{"compound": "Cu", "space_group": "Fm-3m, No. 225", "system": "N_i–P_Cu defect pair, 108-site cell, d_pair = 3.34 Å, 3 host neighbors in common, CN(N–Cu) = 6", "method": "r2SCAN", "remark": "not checked against measurements; may not be converged with the k-mesh", "binding energy (positive if they attract) [eV]": -0.037}
{"compound": "zinc blende Si0.5Ge0.5", "system": "point defect Si_i, an ordered alloy, charge -1, spin 1/2, about C1 symmetry, nucleus: Si with 4 Ge at 2.40 to 2.41 Å, 2.96 Å from the atom with the most spin, mean of 2 alike", "method": "DD-PBE0 on HSE06 geometries", "remark": "the state is in doubt; probably depends on the cell's size", "net spin on the atom (in its Voronoi cell) [electrons]": 0.029}
{"compound": "SiOCH-like methylated a-SiO2 (2.8 Si-CH3/nm², 1.4 OH/nm²) after MoOF4 has reacted with surface O-H to give surface O-MoOF3 and release HF", "system": "reaction MoOF3* + H2 → MoHOF2* + HF, 1.45 nm² surface unit cell, gas-phase pressure of 10 Pa", "method": "transition-state theory on optB88-vdW//r²SCAN+rVV10", "remark": "not checked against measurements; one patch of a glass that a learned potential made; the reference surface relaxed to a lower form; the slab may have a lower form", "log10 of the net rate per site in s⁻¹, ignoring competing reactions (150 °C)": -15.5, "log10 of the net rate per site in s⁻¹, ignoring competing reactions (250 °C)": -12.1, "log10 of the net rate per site in s⁻¹, ignoring competing reactions (350 °C)": -9.8, "log10 of the net rate per site in s⁻¹, ignoring competing reactions (450 °C)": -8.1}
{"compound": "clean molybdenum (110) surface", "system": "bis(ethylbenzene)molybdenum adsorbed on a full inhibitor layer of trimethoxy(propyl)silane (bound by Si(nPr)(OMe)3 → SiC5H13O2* + CH2O* + ½ H2; 2.0 per nm²), less one molecule per cell,, 1.54 nm² surface unit cell, gas-phase pressure of 10 Pa", "method": "transition-state theory on rev-vdW-DF2//r²SCAN+rVV10", "remark": "not checked against measurements; with estimated vibrations", "log10 of the equilibrium fractional coverage by the intact molecule, ignoring reactions (250 °C)": -2.3}
{"compound": "clean ruthenium (0001) surface", "system": "inhibitor layer of butyl(dimethylamino)dimethylsilane (bound by SiMe2(nBu)(NMe2) → SiC8H20N* + ½ H2), 1.57 nm² of surface per supercell", "method": "r²SCAN+rVV10", "remark": "this method missed its lab check on layers' densities and losses", "reaction energy per added molecule (from 0 to 0.6 per nm²) [eV]": -1.97, "reaction energy per added molecule (from 0.6 to 1.3 per nm²) [eV]": -1.57, "reaction energy per added molecule (from 1.3 to 1.9 per nm²) [eV]": -1.07, "reaction energy per added molecule (from 1.9 to 2.5 per nm²) [eV]": 0.04}
{"compound": "the aqueous conversion of [Ta(C10H12N2O8)(OH)(H2O)] (square antiprismatic, singlet, ligand bound by 2 amine N and 4 carboxyl O) to [Ta(C10H12N2O8)(OH)] (pentagonal bipyramidal, singlet, ligand bound by 2 amine N and 4 carboxyl O)", "system": "balanced by liquid water; ligand, in any protonation state: ethylenediaminetetraacetate", "method": "r²SCAN-D4/SMD//B3LYP-D4 with no outer waters", "remark": "not checked against measurements", "standard Gibbs energy change at 25 °C [kJ/mol]": -12.2}
{"compound": "O vacancy near the SiO2/Si(001) interface (model 3)", "system": "depth 2.7 Å in a-SiO2 from interface 1, site with 2 Si bonds, Fermi level at the Si valence-band maximum, referenced to O2 molecules", "method": "HISS", "remark": "one site in one model; not checked against measurements", "formation energy (charge +1) [eV]": 9.05, "formation energy (charge 0) [eV]": 5.89}
{"compound": "the gas-phase ion-pair formation e⁻ + RuF2Cl2 → RuF2Cl⁺ + Cl⁻ + e⁻", "method": "CCSD(T)//ωB97X-D3(BJ)", "remark": "not checked against measurements; some of this molecule's thresholds have a large triples correction; a ground state's spin is unsure", "thermochemical threshold energy at 0 K [eV]": 8.85}
{"compound": "gaseous InCpMe⁻", "system": "singlet, rearranged, anion of: (cyclopentadienyl)(methyl)indium", "method": "ωB97X-D3(BJ)", "zero-point energy [eV]": 3.140}
{"compound": "Hf(NEt2)4 adsorbed on β-Si3N4(0001) with 6.0 F and 6.0 NH per nm²", "system": "molecularly adsorbed at 0.67 per nm²", "method": "HSE06-D3//r²SCAN+rVV10", "remark": "not checked against measurements", "adsorption energy (negative if bound) [eV]": -0.95}
{"compound": "wurtzite GaN co-doped with Mg (16.7% of cation sites) and Ge (16.7% of cation sites)", "system": "0 GPa, Ga32Mg8Ge8N48 quasirandom supercell, single configuration, one polar domain", "method": "PBEsol", "remark": "the same calculation in r2SCAN+rVV10 missed its lab check", "piezoelectric constant d33 [pm/V]": 3.6, "piezoelectric constant d31 [pm/V]": -1.8, "piezoelectric constant d15 [pm/V]": -3.6, "piezoelectric constant d33,f of a clamped film (along c) [pm/V]": 2.59}
{"compound": "Ge-substituted Hf0.5Zr0.5O2 with the tetragonal P42/nmc structure and an Ge cation fraction of 6.25%", "system": "+1% biaxial strain relative to the polar phase's (001) plane, lowest-energy orientation for this phase, one Hf15Zr15Ge2O64 SQS cell", "method": "r2SCAN", "remark": "not checked against measurements; the tetragonal cell is distorted, and is tetragonal only on average", "calculated band gap (counting any defect levels) [eV]": 4.80}
{"compound": "α-Al2O3", "space_group": "R-3c", "system": "Fe on Al's site, charge 0, spin 5/2, about C3 symmetry, nucleus: Al with 6 O at 1.85 to 1.98 Å, 3.47 Å from the atom with the most spin, mean of 3 alike", "method": "DD-PBE0 on HSE06 geometries", "remark": "the isotropic part lacks core polarization", "isotropic ²⁷Al hyperfine coupling a [MHz]": 0.87, "axial ²⁷Al hyperfine coupling b (A∥ = a + 2b) [MHz]": 0.57}
{"compound": "HfF4 in the amorphous phase", "system": "reaction Hf* + pyridine(g) → Hf(py)* (py = pyridine) at a top Hf atom (originally bonded to 6 F), periodic surface cell, 1.39 nm² in area", "method": "RPBE//r²SCAN+rVV10", "remark": "not checked against measurements; one site of one small amorphous model", "reaction energy of the ligand's uptake [eV]": -0.75}
{"compound": "a free-standing (101) film of 5 cation layers cut from tetragonal (P42/nmc) Hf0.5Zr0.5O2", "system": "indexed on a 3.6 × 3.6 × 5.2 Å cell, Hf and Zr in alternate planes, with 1 NH3 taken up on each face per 45 Å² cell", "method": "LDA on r²SCAN+rVV10 geometries", "remark": "not checked against measurements; it may have no barrier to the lower form; only metastable", "surface energy (mean of both faces, relative to the crystal and free NH3 at 0 K) [J/m²]": 0.87, "energy relative to the bulk monoclinic (P21/c) phase and free NH3 at 0 K [meV per cation]": 329.7, "energy change from the bare film (per NH3 taken up, negative if favorable) [eV]": -1.613}
{"compound": "diamond cubic Si", "space_group": "Fd-3m, No. 227", "system": "B_Si–S_Si, trigonal C_3v center, charge q = +1", "method": "RPBE at r²SCAN's lattice", "mean distance from B to 3 Si neighbours (for the defect's B, 64-site cell, one k-point) [Å]": 2.042, "mean distance from S to 3 Si neighbours (for the defect's S, 64-site cell, one k-point) [Å]": 2.343}
{"compound": "amorphous In-Ga-Zn-O (In:Ga:Zn = 3:1:2)", "system": "O atom (bonded to 3 In and 1 Zn; 2.81 Å from the defect) at an O vacancy holding one H (charge +1; as H on metal; the missing O was bonded to 4 In; nearest metals In at 2.1 Å, In at 2.3 Å, In at 2.3 Å, In at 2.5 Å and Ga at 3.5 Å)", "method": "LAK on r²SCAN geometries", "remark": "such values missed their lab check; a learned potential made the glass", "quadrupole coupling C_Q of ¹⁷O [MHz]": 3.60}
{"compound": "the aqueous oxidation of the Si-Ge bond of Si(OSiH3)2(GeH3)-GeH3 (a cluster model of SiGe under its native oxide) by H2O2", "system": "3 further explicit waters, etchant at 1 mol/L, multistep oxidation", "method": "r²SCAN-D4/SMD//B3LYP-D4", "remark": "this method missed its lab check", "Gibbs energy of the reactant complex relative to the separated reactants (25 °C) [kJ/mol]": 29.2, "Gibbs energy of the intermediate relative to the separated reactants (adduct, 25 °C) [kJ/mol]": 59.6, "Gibbs energy of the second transition state relative to the separated reactants (Ge-O forms, Si-Ge breaks, O-O breaks and 2 H transfers, 25 °C) [kJ/mol]": 57.1, "Gibbs energy of the product complex relative to the separated reactants (25 °C) [kJ/mol]": -439.7}
{"compound": "the gas-phase reaction MgHCl → MgCl + H", "method": "r²SCAN-D4//PBE0-D3(BJ)", "remark": "not checked against measurements", "bond dissociation enthalpy at 298 K [kJ/mol]": 277.4}
{"compound": "MoP", "space_group": "P-6m2, No. 187", "system": "glide by [0001] on the (01-10) slip plane", "method": "RPBE on r²SCAN geometries", "remark": "not checked against measurements", "unstable stacking fault energy (relaxed only along the normal) [mJ/m²]": 1801}
{"compound": "one Ti adatom on free-standing graphene containing a V3 triple vacancy", "system": "adsorption site, 69-atom periodic sheet", "method": "r²SCAN+rVV10", "work function (on the atom's side) [eV]": 4.35}
{"compound": "reaction 4 Ru(acac)3(g) + 26 Al(CH3)2Cl(g) + 12 H2(g) → Ru4Al13(s) + 13 Al(CH3)Cl2(g) + 6 CH3CCC(CH3)O(g) + 6 CH3CHO(g) + 6 CH3CCH(g) + 39 CH3(g) + 12 H2O(g)", "system": "acac: acetylacetonate", "method": "ωB97M(2) with measured sublimation enthalpies and rev-vdW-DF2's formation energy of the solid", "remark": "the same calculation in ωB97M-V missed its lab check", "reaction enthalpy at 298 K [eV]": 80.67}
{"compound": "W", "space_group": "Im-3m, No. 229", "system": "under [221] uniaxial tensile stress", "method": "r2SCAN", "transverse strain (perpendicular to the load and to [1-10], at 15% tensile strain) [%]": -4.4, "transverse strain (perpendicular to the load and to [1-10], at 17.5% tensile strain) [%]": -5.3, "transverse strain (perpendicular to the load and to [1-10], at 20% tensile strain) [%]": -6.2, "transverse strain (perpendicular to the load and to [1-10], at 22.5% tensile strain) [%]": -7.1, "transverse strain (perpendicular to the load and to [1-10], at 25% tensile strain) [%]": -7.9, "transverse strain (perpendicular to the load and to [1-10], at 27.5% tensile strain) [%]": -8.8}
{"compound": "Al(111)/wz-AlN(0001)/Al(111) heterostructure under short-circuit conditions", "system": "film thickness 8 cation planes, face-centered cubic aluminum strained in-plane to match the film, atomically sharp interfaces, single-domain state", "method": "PBEsol on r²SCAN+rVV10 geometries", "remark": "the same calculation in r2SCAN+rVV10 missed its lab check; an electrode reconstructed; includes any change in the interface's bonding", "change in the electron barrier on polarization switching (pointing away from the electrode minus toward it) [eV]": -0.07}
{"compound": "corundum-type Ga2O3", "system": "point defect Fe_Ga", "method": "DD-RSH-CAM", "distance from the Fe atom to its nearest neighbour, O (charge 0) [Å]": 1.94, "displacement of the Fe atom from the lattice site (charge 0) [Å]": 0.02, "distance from the Fe atom to its nearest neighbour, O (charge -1) [Å]": 2.00, "displacement of the Fe atom from the lattice site (charge -1) [Å]": 0.06}
{"compound": "a-HfO2 with a surface OH coverage of 6.7 per nm²", "system": "reaction O-H* + HfCl4 → O-HfCl3* + HCl at a full inhibitor layer of hexanethiol (bound by HexSH + OH* → C6H13S* + H2O; 4.2 per nm²), less one molecule per cell,, 1.19 nm² of surface per supercell", "method": "r²SCAN+rVV10", "remark": "not checked against measurements; one patch of a glass that a learned potential made", "reaction energy (from the separated reactants to the adsorbed products) [eV]": -1.31}
{"compound": "aqueous conversion of [CrF2(H2O)3] (square pyramidal, quintet) to [CrF2(H2O)4] (octahedral, quintet)", "system": "atom balance closed with H2O(liq)", "method": "r²SCAN-D4/SMD//B3LYP-D4 with no outer waters", "remark": "not checked against measurements", "standard Gibbs energy change at 25 °C [kJ/mol]": 14.0}
{"compound": "yttrium-doped zinc blende GaN, 41.7 at.% on the cation sublattice", "system": "zero external stress, random alloy modelled by one Ga28Y20N48 SQS", "method": "LDA", "remark": "not checked against measurements", "lattice constant a [Å]": 4.751}
{"compound": "gaseous Si(nPr)⁺", "system": "singlet, cation of: propylsilicon", "method": "ωB97X-D3(BJ)", "Hirshfeld charge on the Si atom [e]": 0.65, "Hirshfeld charge on the propyl ligand [e]": 0.35}
{"compound": "layer of adsorbed C5H7O2 on a Rh(111) slab", "system": "1.57 nm² cell, acac: acetylacetonate", "method": "optB88-vdW//rev-vdW-DF2", "remark": "not checked against measurements", "mean formation energy per adsorbate (0.6 per nm², against CH4(g), H2O(g) and H2(g)) [eV]": 3.95, "mean formation energy per adsorbate (1.3 per nm², against CH4(g), H2O(g) and H2(g)) [eV]": 3.92, "mean formation energy per adsorbate (1.9 per nm², against CH4(g), H2O(g) and H2(g)) [eV]": 3.95, "mean formation energy per adsorbate (2.5 per nm², against CH4(g), H2O(g) and H2(g)) [eV]": 4.04, "mean formation energy per adsorbate (3.2 per nm², against CH4(g), H2O(g) and H2(g)) [eV]": 4.22, "mean formation energy per adsorbate (4.5 per nm², against CH4(g), H2O(g) and H2(g)) [eV]": 4.80}
{"compound": "freestanding (112)-oriented tetragonal ZrO2 (P42/nmc) thin film with a thickness of 8 cation layers", "system": "top and bottom surfaces each with 1 HF added per 37 Å², Miller indices of the 3.6 × 3.6 × 5.2 Å cell", "method": "LDA on r²SCAN+rVV10 geometries", "remark": "not checked against measurements", "energy of the crystal that it was cut from relative to the bulk monoclinic (P21/c) phase [meV per cation]": 54.7}
{"compound": "binding of HF to [TiOF4]²⁻ in water to give [TiF5(OH)]²⁻", "method": "LC-ωPBE-D3(BJ)/SMD//B3LYP-D4 with no outer waters", "remark": "not checked against measurements, and ωB97M-V/SMD's mean absolute error on binding constants is 8.1 log units", "log10 of the equilibrium constant at 25 °C": 7.9}